Relaxed structures from a DFT study of SF6 adsorbed on hydroxylated bixbyite Y2O3(111), with 3.1 bridging OH per nm²

They can include metastable forms and reference structures, such as a clean host or a free molecule. Learned potentials proposed many of the starting structures, and made any amorphous part.

A slab (F6H12O78SY48), relaxed in r2SCAN+rVV10 with the first 49 atoms held:
145
Lattice="14.9658 0 0 -7.4829 12.9608 0 0 0 32" pbc="T T F"
H -1.825 3.313 5.002
H 5.525 9.718 5.001
H -3.696 12.884 5
H 0.259 6.599 5.153
H -1.896 9.438 5.152
H 1.629 9.884 5.155
O -1.912 3.443 5.949
O 5.454 9.578 5.948
O -3.539 12.895 5.947
O 0.044 6.606 6.089
O -1.782 9.615 6.089
O 1.737 9.692 6.09
O 3.625 6.319 6.573
O -3.821 6.657 6.573
O 0.195 12.936 6.573
O 10.947 0.073 6.771
O 9.253 3.142 6.771
O 2.075 3.438 6.77
O 5.58 3.372 6.772
O 7.615 6.438 6.772
O 9.425 9.44 6.77
Y -1.958 5.545 7.085
Y 3.656 8.487 7.086
Y -1.699 11.879 7.085
Y 3.739 2.058 7.239
Y 7.326 2.067 7.162
Y 11.31 2.204 7.24
Y 9.509 5.306 7.162
Y 5.612 5.577 7.162
Y 7.397 8.688 7.24
Y 1.765 5.472 7.426
Y -0.001 8.637 7.362
Y -3.624 8.691 7.426
Y 1.857 11.748 7.427
Y 0.221 2.395 7.503
Y -5.519 11.567 7.505
Y 5.295 11.95 7.504
O 1.839 0.818 7.775
O 13.335 1.179 7.775
O 7.274 10.954 7.776
O 5.481 0.798 8.087
O 11.531 4.343 8.086
O -0.264 4.528 8.118
O 5.435 7.81 8.087
O 3.69 10.464 8.118
O -3.429 10.92 8.118
O -1.657 7.545 8.301
O 1.773 7.75 8.301
O -0.12 10.617 8.302
O 7.572 2.314 9.308
O 5.703 5.242 9.308
O 9.173 5.395 9.308
O 11.026 1.927 9.478
O 3.641 2.444 9.478
O 7.78 8.581 9.478
O 2.045 5.155 9.643
O -4.039 8.607 9.644
O 1.992 12.15 9.644
O 0.228 2.147 9.733
O -5.736 11.685 9.735
O 5.506 12.081 9.734
Y 2.101 0.946 10.112
Y 13.093 1.343 10.112
Y 7.253 10.663 10.113
Y 5.616 1.342 10.189
Y 10.992 4.189 10.188
Y 5.839 7.42 10.189
Y 0.005 4.321 10.324
Y -3.742 10.791 10.324
Y 3.735 10.8 10.325
Y 7.482 4.317 10.36
Y 9.13 1.215 10.488
Y 3.972 4.441 10.488
Y 1.876 7.292 10.535
Y 9.345 7.294 10.488
Y -2.105 7.685 10.535
Y 0.226 10.935 10.536
O -0.226 6.486 10.907
O 1.975 9.518 10.908
O -1.752 9.908 10.908
O 4.025 0.022 11.011
O 12.931 3.47 11.01
O 5.491 9.458 11.011
O 7.186 0.062 11.188
O 11.315 6.188 11.188
O 3.946 6.701 11.188
O 5.785 3.229 11.394
O 9.273 3.391 11.394
O 7.389 6.331 11.394
O 13.182 0.865 12.35
O 1.643 1.107 12.351
O 7.622 10.979 12.351
O 0.273 4.123 12.534
O -4.047 10.658 12.533
O 3.772 11.131 12.534
O 9.534 0.827 12.587
O 3.434 4.285 12.586
O 9.479 7.839 12.587
O 1.641 7.458 12.847
O -1.843 7.805 12.846
O 0.2 10.649 12.847
Y -0.209 6.244 13.146
Y 2.176 9.654 13.146
Y -1.97 10.014 13.146
Y -1.761 3.157 13.217
Y 5.625 9.853 13.217
Y -3.866 12.902 13.217
Y 7.482 12.957 13.285
Y 3.654 6.429 13.423
Y -3.74 6.576 13.422
Y 0.084 12.906 13.423
Y 9.355 3.051 13.545
Y 5.45 3.329 13.545
Y 7.643 6.572 13.545
Y 11.317 0.145 13.574
Y 1.952 3.083 13.575
Y 9.179 9.724 13.574
O 7.347 2.192 13.926
O -2.066 5.197 13.879
O 9.391 5.263 13.926
O 5.709 5.497 13.926
O 4.012 8.569 13.879
O -1.948 12.146 13.879
O 3.811 1.966 14.099
O 11.354 2.313 14.099
O 7.283 8.672 14.099
O -0.049 2.03 14.564
O 5.746 11.9 14.564
O -5.699 11.983 14.564
O 1.892 5.215 14.708
O -3.908 8.712 14.707
O 2.018 11.987 14.708
H -0.285 2.037 15.495
H 5.856 11.693 15.495
H -5.575 12.183 15.495
H 1.802 5.341 15.656
F -0.48 7.448 15.722
H -3.755 8.728 15.655
F 1.279 8.826 15.728
F -0.795 9.661 15.728
H 1.957 11.846 15.657
S 0 8.643 16.646
F 0.795 7.63 17.539
F -1.273 8.457 17.539
F 0.477 9.834 17.545

A slab (F6H12O78SY48), relaxed in r2SCAN+rVV10 with the first 49 atoms held:
145
Lattice="14.9658 0 0 -7.4829 12.9608 0 0 0 32" pbc="T T F"
H -1.825 3.313 5.002
H 5.525 9.718 5.001
H -3.696 12.884 5
H 0.259 6.599 5.153
H -1.896 9.438 5.152
H 1.629 9.884 5.155
O -1.912 3.443 5.949
O 5.454 9.578 5.948
O -3.539 12.895 5.947
O 0.044 6.606 6.089
O -1.782 9.615 6.089
O 1.737 9.692 6.09
O 3.625 6.319 6.573
O -3.821 6.657 6.573
O 0.195 12.936 6.573
O 10.947 0.073 6.771
O 9.253 3.142 6.771
O 2.075 3.438 6.77
O 5.58 3.372 6.772
O 7.615 6.438 6.772
O 9.425 9.44 6.77
Y -1.958 5.545 7.085
Y 3.656 8.487 7.086
Y -1.699 11.879 7.085
Y 3.739 2.058 7.239
Y 7.326 2.067 7.162
Y 11.31 2.204 7.24
Y 9.509 5.306 7.162
Y 5.612 5.577 7.162
Y 7.397 8.688 7.24
Y 1.765 5.472 7.426
Y -0.001 8.637 7.362
Y -3.624 8.691 7.426
Y 1.857 11.748 7.427
Y 0.221 2.395 7.503
Y -5.519 11.567 7.505
Y 5.295 11.95 7.504
O 1.839 0.818 7.775
O 13.335 1.179 7.775
O 7.274 10.954 7.776
O 5.481 0.798 8.087
O 11.531 4.343 8.086
O -0.264 4.528 8.118
O 5.435 7.81 8.087
O 3.69 10.464 8.118
O -3.429 10.92 8.118
O -1.657 7.545 8.301
O 1.773 7.75 8.301
O -0.12 10.617 8.302
O 7.572 2.314 9.308
O 5.703 5.242 9.308
O 9.173 5.396 9.308
O 11.026 1.927 9.478
O 3.641 2.443 9.478
O 7.78 8.581 9.478
O 2.045 5.155 9.643
O -4.039 8.607 9.644
O 1.992 12.15 9.644
O 0.229 2.147 9.734
O -5.736 11.684 9.735
O 5.505 12.081 9.734
Y 2.101 0.946 10.112
Y 13.094 1.343 10.112
Y 7.253 10.663 10.112
Y 5.617 1.342 10.189
Y 10.992 4.189 10.188
Y 5.839 7.421 10.189
Y 0.005 4.321 10.324
Y -3.741 10.791 10.325
Y 3.735 10.8 10.325
Y 7.483 4.317 10.36
Y 9.13 1.215 10.487
Y 3.973 4.441 10.487
Y 1.876 7.292 10.535
Y 9.345 7.295 10.487
Y -2.104 7.685 10.535
Y 0.226 10.935 10.536
O -0.226 6.486 10.908
O 1.976 9.518 10.908
O -1.752 9.909 10.909
O 4.025 0.022 11.011
O 12.931 3.471 11.01
O 5.491 9.458 11.011
O 7.186 0.062 11.188
O 11.316 6.188 11.188
O 3.946 6.701 11.188
O 5.785 3.229 11.393
O 9.274 3.391 11.393
O 7.389 6.331 11.393
O 13.183 0.865 12.351
O 1.643 1.107 12.351
O 7.622 10.98 12.351
O 0.273 4.124 12.534
O -4.046 10.658 12.534
O 3.772 11.131 12.534
O 9.534 0.828 12.586
O 3.434 4.285 12.586
O 9.479 7.839 12.586
O 1.642 7.457 12.846
O -1.843 7.805 12.847
O 0.201 10.65 12.847
Y -0.209 6.244 13.148
Y 2.176 9.653 13.148
Y -1.969 10.014 13.148
Y -1.761 3.158 13.217
Y 5.625 9.853 13.217
Y -3.866 12.902 13.217
Y 7.483 12.958 13.287
Y 3.653 6.429 13.422
Y -3.739 6.577 13.422
Y 0.085 12.906 13.423
Y 9.355 3.051 13.544
Y 5.45 3.329 13.544
Y 7.643 6.572 13.544
Y 11.317 0.145 13.573
Y 1.952 3.083 13.573
Y 9.179 9.724 13.573
O 7.348 2.192 13.926
O -2.066 5.197 13.879
O 9.391 5.263 13.926
O 5.709 5.496 13.926
O 4.012 8.569 13.879
O -1.947 12.147 13.879
O 3.811 1.967 14.099
O 11.354 2.312 14.099
O 7.283 8.672 14.099
O -0.048 2.031 14.564
O 5.745 11.9 14.564
O -5.698 11.982 14.564
O 1.89 5.215 14.708
O -3.909 8.713 14.708
O 2.019 11.987 14.708
H -0.284 2.04 15.495
H 5.855 11.691 15.495
H -5.572 12.181 15.495
H 1.804 5.331 15.657
F -0.499 7.453 15.717
H -3.765 8.729 15.657
F 1.286 8.799 15.715
F -0.772 9.671 15.718
H 1.962 11.854 15.658
S 0.006 8.64 16.637
F 0.785 7.615 17.53
F -1.269 8.479 17.534
F 0.507 9.826 17.531

A slab (F6H12O78SY48), relaxed in r2SCAN+rVV10 with the first 49 atoms held:
145
Lattice="14.9658 0 0 -7.4829 12.9608 0 0 0 32" pbc="T T F"
H -1.825 3.313 5.002
H 5.525 9.718 5.001
H -3.696 12.884 5
H 0.259 6.599 5.153
H -1.896 9.438 5.152
H 1.629 9.884 5.155
O -1.912 3.443 5.949
O 5.454 9.578 5.948
O -3.539 12.895 5.947
O 0.044 6.606 6.089
O -1.782 9.615 6.089
O 1.737 9.692 6.09
O 3.625 6.319 6.573
O -3.821 6.657 6.573
O 0.195 12.936 6.573
O 10.947 0.073 6.771
O 9.253 3.142 6.771
O 2.075 3.438 6.77
O 5.58 3.372 6.772
O 7.615 6.438 6.772
O 9.425 9.44 6.77
Y -1.958 5.545 7.085
Y 3.656 8.487 7.086
Y -1.699 11.879 7.085
Y 3.739 2.058 7.239
Y 7.326 2.067 7.162
Y 11.31 2.204 7.24
Y 9.509 5.306 7.162
Y 5.612 5.577 7.162
Y 7.397 8.688 7.24
Y 1.765 5.472 7.426
Y -0.001 8.637 7.362
Y -3.624 8.691 7.426
Y 1.857 11.748 7.427
Y 0.221 2.395 7.503
Y -5.519 11.567 7.505
Y 5.295 11.95 7.504
O 1.839 0.818 7.775
O 13.335 1.179 7.775
O 7.274 10.954 7.776
O 5.481 0.798 8.087
O 11.531 4.343 8.086
O -0.264 4.528 8.118
O 5.435 7.81 8.087
O 3.69 10.464 8.118
O -3.429 10.92 8.118
O -1.657 7.545 8.301
O 1.773 7.75 8.301
O -0.12 10.617 8.302
O 7.572 2.314 9.308
O 5.703 5.242 9.308
O 9.173 5.395 9.308
O 11.026 1.926 9.478
O 3.641 2.443 9.478
O 7.78 8.581 9.478
O 2.045 5.155 9.643
O -4.039 8.607 9.643
O 1.992 12.149 9.644
O 0.228 2.147 9.734
O -5.736 11.684 9.735
O 5.505 12.08 9.734
Y 2.101 0.945 10.112
Y 13.093 1.342 10.111
Y 7.253 10.663 10.112
Y 5.616 1.341 10.189
Y 10.992 4.188 10.188
Y 5.838 7.42 10.189
Y 0.005 4.321 10.324
Y -3.741 10.791 10.324
Y 3.734 10.8 10.325
Y 7.482 4.317 10.36
Y 9.129 1.215 10.487
Y 3.972 4.441 10.487
Y 1.876 7.291 10.535
Y 9.345 7.294 10.487
Y -2.105 7.685 10.535
Y 0.226 10.935 10.536
O -0.226 6.485 10.908
O 1.975 9.518 10.908
O -1.752 9.908 10.908
O 4.025 0.022 11.011
O 12.93 3.47 11.01
O 5.491 9.458 11.011
O 7.186 0.062 11.188
O 11.315 6.187 11.188
O 3.945 6.701 11.188
O 5.785 3.229 11.393
O 9.273 3.39 11.393
O 7.389 6.331 11.393
O 13.182 0.864 12.351
O 1.642 1.107 12.351
O 7.621 10.979 12.351
O 0.272 4.123 12.534
O -4.047 10.658 12.534
O 3.772 11.13 12.534
O 9.534 0.827 12.586
O 3.434 4.285 12.586
O 9.478 7.839 12.586
O 1.641 7.457 12.847
O -1.844 7.805 12.847
O 0.2 10.649 12.847
Y -0.21 6.244 13.148
Y 2.176 9.653 13.148
Y -1.97 10.014 13.148
Y -1.761 3.157 13.216
Y 5.625 9.852 13.217
Y -3.866 12.901 13.217
Y 7.482 12.957 13.287
Y 3.653 6.429 13.422
Y -3.74 6.577 13.422
Y 0.084 12.905 13.423
Y 9.355 3.051 13.544
Y 5.45 3.328 13.544
Y 7.642 6.571 13.544
Y 11.317 0.144 13.573
Y 1.951 3.082 13.573
Y 9.178 9.724 13.573
O 7.348 2.191 13.926
O -2.067 5.196 13.878
O 9.39 5.263 13.926
O 5.708 5.496 13.926
O 4.011 8.569 13.879
O -1.948 12.146 13.879
O 3.81 1.967 14.099
O 11.353 2.312 14.099
O 7.283 8.672 14.099
O -0.049 2.03 14.564
O 5.744 11.899 14.564
O -5.699 11.982 14.564
O 1.889 5.214 14.708
O -3.91 8.711 14.707
O 2.018 11.984 14.708
H -0.284 2.04 15.495
H 5.854 11.691 15.496
H -5.573 12.181 15.496
H 1.803 5.33 15.658
F -0.505 7.443 15.715
H -3.768 8.727 15.657
F 1.282 8.785 15.717
F -0.773 9.662 15.715
H 1.96 11.852 15.658
S 0.001 8.63 16.636
F 0.775 7.603 17.532
F -1.277 8.472 17.529
F 0.501 9.814 17.531

A slab (F6H12O78SY48), relaxed in r2SCAN+rVV10 with the first 49 atoms held:
145
Lattice="14.9658 0 0 -7.4829 12.9608 0 0 0 32" pbc="T T F"
H -1.825 3.313 5.002
H 5.525 9.718 5.001
H -3.696 12.884 5
H 0.259 6.599 5.153
H -1.896 9.438 5.152
H 1.629 9.884 5.155
O -1.912 3.443 5.949
O 5.454 9.578 5.948
O -3.539 12.895 5.947
O 0.044 6.606 6.089
O -1.782 9.615 6.089
O 1.737 9.692 6.09
O 3.625 6.319 6.573
O -3.821 6.657 6.573
O 0.195 12.936 6.573
O 10.947 0.073 6.771
O 9.253 3.142 6.771
O 2.075 3.438 6.77
O 5.58 3.372 6.772
O 7.615 6.438 6.772
O 9.425 9.44 6.77
Y -1.958 5.545 7.085
Y 3.656 8.487 7.086
Y -1.699 11.879 7.085
Y 3.739 2.058 7.239
Y 7.326 2.067 7.162
Y 11.31 2.204 7.24
Y 9.509 5.306 7.162
Y 5.612 5.577 7.162
Y 7.397 8.688 7.24
Y 1.765 5.472 7.426
Y -0.001 8.637 7.362
Y -3.624 8.691 7.426
Y 1.857 11.748 7.427
Y 0.221 2.395 7.503
Y -5.519 11.567 7.505
Y 5.295 11.95 7.504
O 1.839 0.818 7.775
O 13.335 1.179 7.775
O 7.274 10.954 7.776
O 5.481 0.798 8.087
O 11.531 4.343 8.086
O -0.264 4.528 8.118
O 5.435 7.81 8.087
O 3.69 10.464 8.118
O -3.429 10.92 8.118
O -1.657 7.545 8.301
O 1.773 7.75 8.301
O -0.12 10.617 8.302
O 7.572 2.312 9.308
O 5.704 5.24 9.307
O 9.173 5.394 9.308
O 11.026 1.927 9.478
O 3.641 2.442 9.477
O 7.781 8.581 9.478
O 2.045 5.154 9.643
O -4.038 8.607 9.644
O 1.992 12.149 9.644
O 0.228 2.148 9.734
O -5.737 11.684 9.735
O 5.505 12.081 9.735
Y 2.1 0.945 10.112
Y 13.093 1.343 10.112
Y 7.252 10.663 10.113
Y 5.616 1.34 10.189
Y 10.992 4.189 10.188
Y 5.84 7.42 10.188
Y 0.004 4.321 10.325
Y -3.742 10.79 10.325
Y 3.735 10.8 10.324
Y 7.483 4.316 10.36
Y 9.13 1.215 10.487
Y 3.973 4.44 10.486
Y 1.879 7.289 10.532
Y 9.346 7.294 10.485
Y -2.104 7.686 10.537
Y 0.227 10.935 10.535
O -0.228 6.486 10.911
O 1.975 9.518 10.907
O -1.751 9.909 10.909
O 4.024 0.021 11.011
O 12.93 3.47 11.011
O 5.49 9.457 11.011
O 7.187 0.06 11.189
O 11.318 6.188 11.189
O 3.949 6.699 11.185
O 5.785 3.227 11.393
O 9.274 3.39 11.393
O 7.389 6.329 11.392
O 13.181 0.865 12.351
O 1.641 1.107 12.351
O 7.617 10.98 12.351
O 0.272 4.124 12.534
O -4.046 10.657 12.536
O 3.769 11.129 12.534
O 9.534 0.828 12.586
O 3.434 4.283 12.585
O 9.476 7.838 12.581
O 1.652 7.45 12.83
O -1.841 7.808 12.861
O 0.2 10.647 12.852
Y -0.205 6.244 13.149
Y 2.176 9.649 13.143
Y -1.967 10.019 13.147
Y -1.761 3.158 13.218
Y 5.623 9.852 13.217
Y -3.869 12.902 13.217
Y 7.481 12.957 13.287
Y 3.656 6.427 13.418
Y -3.742 6.577 13.426
Y 0.086 12.907 13.424
Y 9.355 3.05 13.544
Y 5.449 3.326 13.544
Y 7.643 6.57 13.543
Y 11.316 0.144 13.573
Y 1.95 3.082 13.573
Y 9.175 9.721 13.573
O 7.348 2.191 13.926
O -2.064 5.198 13.882
O 9.391 5.262 13.925
O 5.71 5.494 13.924
O 4.007 8.568 13.883
O -1.948 12.151 13.875
O 3.809 1.967 14.1
O 11.354 2.312 14.099
O 7.279 8.669 14.095
O -0.049 2.031 14.564
O 5.743 11.898 14.564
O -5.7 11.981 14.564
O 1.882 5.217 14.704
O -3.949 8.692 14.714
O 2.018 11.99 14.708
F 0.447 8.185 15.309
H -0.283 2.042 15.496
H 5.852 11.692 15.496
H -5.576 12.179 15.495
H 1.806 5.346 15.653
H -3.78 8.713 15.659
H 1.953 11.853 15.657
F -1.109 9.711 15.825
F -1.4 7.573 16.396
S -0.279 8.641 16.655
F 0.849 9.711 16.88
F 0.555 7.583 17.458
F -0.998 9.104 17.966

A slab (F6H12O78SY48), relaxed in r2SCAN+rVV10 with the first 49 atoms held:
145
Lattice="14.9658 0 0 -7.4829 12.9608 0 0 0 32" pbc="T T F"
H -1.825 3.313 5.002
H 5.525 9.718 5.001
H -3.696 12.884 5
H 0.259 6.599 5.153
H -1.896 9.438 5.152
H 1.629 9.884 5.155
O -1.912 3.443 5.949
O 5.454 9.578 5.948
O -3.539 12.895 5.947
O 0.044 6.606 6.089
O -1.782 9.615 6.089
O 1.737 9.692 6.09
O 3.625 6.319 6.573
O -3.821 6.657 6.573
O 0.195 12.936 6.573
O 10.947 0.073 6.771
O 9.253 3.142 6.771
O 2.075 3.438 6.77
O 5.58 3.372 6.772
O 7.615 6.438 6.772
O 9.425 9.44 6.77
Y -1.958 5.545 7.085
Y 3.656 8.487 7.086
Y -1.699 11.879 7.085
Y 3.739 2.058 7.239
Y 7.326 2.067 7.162
Y 11.31 2.204 7.24
Y 9.509 5.306 7.162
Y 5.612 5.577 7.162
Y 7.397 8.688 7.24
Y 1.765 5.472 7.426
Y -0.001 8.637 7.362
Y -3.624 8.691 7.426
Y 1.857 11.748 7.427
Y 0.221 2.395 7.503
Y -5.519 11.567 7.505
Y 5.295 11.95 7.504
O 1.839 0.818 7.775
O 13.335 1.179 7.775
O 7.274 10.954 7.776
O 5.481 0.798 8.087
O 11.531 4.343 8.086
O -0.264 4.528 8.118
O 5.435 7.81 8.087
O 3.69 10.464 8.118
O -3.429 10.92 8.118
O -1.657 7.545 8.301
O 1.773 7.75 8.301
O -0.12 10.617 8.302
O 7.571 2.313 9.308
O 5.701 5.242 9.309
O 9.174 5.396 9.308
O 11.025 1.927 9.477
O 3.64 2.444 9.478
O 7.781 8.58 9.478
O 2.045 5.157 9.643
O -4.038 8.606 9.644
O 1.991 12.149 9.644
O 0.229 2.147 9.733
O -5.737 11.684 9.734
O 5.505 12.08 9.733
Y 2.101 0.946 10.112
Y 13.093 1.343 10.11
Y 7.252 10.662 10.112
Y 5.616 1.342 10.189
Y 10.992 4.189 10.188
Y 5.838 7.42 10.189
Y 0.006 4.319 10.324
Y -3.742 10.791 10.323
Y 3.735 10.801 10.323
Y 7.483 4.318 10.359
Y 9.129 1.215 10.488
Y 3.971 4.442 10.49
Y 1.876 7.293 10.536
Y 9.346 7.295 10.488
Y -2.103 7.684 10.536
Y 0.225 10.935 10.536
O -0.224 6.484 10.91
O 1.975 9.52 10.909
O -1.753 9.907 10.91
O 4.025 0.021 11.007
O 12.931 3.471 11.007
O 5.491 9.458 11.009
O 7.185 0.06 11.189
O 11.318 6.189 11.19
O 3.943 6.703 11.189
O 5.785 3.231 11.392
O 9.273 3.391 11.393
O 7.389 6.331 11.393
O 13.179 0.863 12.345
O 7.622 10.978 12.349
O 1.643 1.109 12.351
O 0.275 4.119 12.532
O -4.05 10.659 12.53
O 3.775 11.132 12.53
O 9.532 0.827 12.586
O 3.431 4.286 12.589
O 9.479 7.839 12.587
O 1.638 7.466 12.854
O -1.836 7.804 12.856
O 0.195 10.645 12.855
Y -0.205 6.238 13.148
Y 2.179 9.659 13.147
Y -1.975 10.014 13.148
Y -1.762 3.155 13.213
Y 5.626 9.854 13.216
Y -3.868 12.902 13.213
Y 7.481 12.958 13.281
Y 3.652 6.432 13.425
Y -3.738 6.577 13.425
Y 0.083 12.905 13.425
Y 9.355 3.051 13.544
Y 5.452 3.33 13.541
Y 7.643 6.572 13.545
Y 11.317 0.145 13.571
Y 1.95 3.082 13.582
Y 9.178 9.725 13.573
O 7.348 2.191 13.926
O -2.064 5.195 13.875
O 9.392 5.263 13.926
O 5.708 5.499 13.926
O 4.012 8.572 13.877
O -1.95 12.146 13.877
O 3.818 1.965 14.086
O 11.353 2.312 14.096
O 7.283 8.672 14.098
O -0.063 2.024 14.55
O 5.745 11.9 14.561
O -5.7 11.987 14.563
O 1.88 5.224 14.698
O -3.906 8.721 14.7
O 2.024 11.979 14.7
H -0.317 2.023 15.477
H 5.856 11.696 15.494
H -5.584 12.185 15.496
H 1.78 5.363 15.643
H -3.754 8.732 15.649
H 1.959 11.841 15.648
F 2.399 2.539 16.565
F 0.545 3.611 17.195
F 0.808 1.454 17.686
S 1.655 2.767 17.937
F 2.49 4.077 18.175
F 2.753 1.919 18.671
F 0.906 2.986 19.3

A slab (F6H12O78SY48), relaxed in r2SCAN+rVV10 with the first 49 atoms held:
145
Lattice="14.9658 0 0 -7.4829 12.9608 0 0 0 32" pbc="T T F"
H -1.825 3.313 5.002
H 5.525 9.718 5.001
H -3.696 12.884 5
H 0.259 6.599 5.153
H -1.896 9.438 5.152
H 1.629 9.884 5.155
O -1.912 3.443 5.949
O 5.454 9.578 5.948
O -3.539 12.895 5.947
O 0.044 6.606 6.089
O -1.782 9.615 6.089
O 1.737 9.692 6.09
O 3.625 6.319 6.573
O -3.821 6.657 6.573
O 0.195 12.936 6.573
O 10.947 0.073 6.771
O 9.253 3.142 6.771
O 2.075 3.438 6.77
O 5.58 3.372 6.772
O 7.615 6.438 6.772
O 9.425 9.44 6.77
Y -1.958 5.545 7.085
Y 3.656 8.487 7.086
Y -1.699 11.879 7.085
Y 3.739 2.058 7.239
Y 7.326 2.067 7.162
Y 11.31 2.204 7.24
Y 9.509 5.306 7.162
Y 5.612 5.577 7.162
Y 7.397 8.688 7.24
Y 1.765 5.472 7.426
Y -0.001 8.637 7.362
Y -3.624 8.691 7.426
Y 1.857 11.748 7.427
Y 0.221 2.395 7.503
Y -5.519 11.567 7.505
Y 5.295 11.95 7.504
O 1.839 0.818 7.775
O 13.335 1.179 7.775
O 7.274 10.954 7.776
O 5.481 0.798 8.087
O 11.531 4.343 8.086
O -0.264 4.528 8.118
O 5.435 7.81 8.087
O 3.69 10.464 8.118
O -3.429 10.92 8.118
O -1.657 7.545 8.301
O 1.773 7.75 8.301
O -0.12 10.617 8.302
O 7.57 2.32 9.291
O 5.709 5.239 9.291
O 9.168 5.391 9.291
O 11.041 1.939 9.462
O 3.644 2.425 9.461
O 7.762 8.588 9.462
O 2.041 5.14 9.629
O -4.05 8.617 9.63
O 2.007 12.154 9.63
O 0.234 2.156 9.734
O -5.731 11.676 9.735
O 5.496 12.081 9.734
Y 2.1 0.94 10.114
Y 13.099 1.344 10.113
Y 7.248 10.667 10.114
Y 5.629 1.322 10.197
Y 11.003 4.21 10.197
Y 5.815 7.419 10.198
Y 0.014 4.348 10.351
Y 7.482 4.317 10.353
Y -3.723 10.769 10.351
Y 3.706 10.794 10.351
Y 9.142 1.229 10.454
Y 3.978 4.424 10.453
Y 1.87 7.283 10.549
Y 9.327 7.298 10.453
Y -2.109 7.695 10.549
Y 0.237 10.934 10.549
O -0.234 6.511 10.904
O 1.958 9.498 10.904
O -1.726 9.903 10.905
O 4.018 0.004 10.993
O 12.95 3.474 10.992
O 5.479 9.473 10.993
O 7.233 0.085 11.162
O 11.272 6.217 11.162
O 3.942 6.649 11.162
O 5.795 3.215 11.371
O 9.281 3.406 11.371
O 7.372 6.329 11.371
O 13.194 0.877 12.353
O 1.647 1.09 12.354
O 7.605 10.983 12.354
O 9.591 0.891 12.542
O 3.461 4.203 12.541
O 9.394 7.856 12.542
O 0.282 4.159 12.593
O -4.021 10.632 12.594
O 3.736 11.121 12.594
O 1.668 7.382 12.85
O -1.922 7.819 12.85
O 0.252 10.71 12.85
Y -1.729 3.136 13.185
Y 5.627 9.891 13.186
Y -3.901 12.884 13.185
Y -0.28 6.299 13.258
Y 2.163 9.564 13.258
Y -1.886 10.048 13.258
Y 7.482 12.958 13.314
Y 7.647 0.004 13.437
Y 3.665 6.331 13.437
Y 11.135 6.616 13.437
Y 9.371 3.082 13.527
Y 5.469 3.299 13.527
Y 7.608 6.57 13.527
Y 11.3 0.143 13.63
Y 1.959 3.098 13.63
Y 9.188 9.71 13.63
O -2.182 5.176 13.742
O 4.087 8.479 13.742
O -1.907 12.257 13.742
O 7.376 2.229 13.882
O 9.344 5.269 13.882
O 5.727 5.454 13.882
O 3.83 1.933 14.074
O 11.373 2.346 14.074
O 7.243 8.672 14.075
O -0.043 2.026 14.568
O 5.746 11.906 14.568
O -5.705 11.98 14.568
O 2.286 5.029 14.798
O -4.269 8.462 14.798
O 1.982 12.422 14.798
H 1.71 5.479 15.428
F 0.068 6.669 15.387
H -3.591 8.736 15.428
F -1.74 9.562 15.387
F 1.669 9.681 15.387
H 1.88 11.698 15.428
H -0.26 2.064 15.504
H 5.822 11.7 15.504
H -5.564 12.149 15.504
S -0.001 8.637 16.444
F -1.121 7.945 17.304
F 1.158 8.013 17.304
F -0.04 9.953 17.305
